Within r²SCAN, SrUO2N [I4/mcm] is found to have a sizes of spin moments (with spin-orbit coupling, U) of 0.87 μB.